Simulation summary

Ni2PdS4 (Cmmm), at 12 GPa / PBEsol+DMFT / largest paramagnetic-state d-shell local moment at long times: 0.186 Bohr magnetons / highest instantaneous on-site magnetic moment of the d electrons: 1.093 Bohr magnetons / quasiparticle mass enhancement: 1.327
Ge6STe5 (P-3m1) / HISS+SOC / theoretical smallest direct gap: 0.350 eV